Calculated properties

r2SCAN gives rhombohedral Au₂InCuSb₂ in R3m, no. 160 a formation enthalpy of 0.00 eV per atom.
r2SCAN gives monoclinic KCP in Cc, no. 9 a formation enthalpy of 0.43 eV per atom.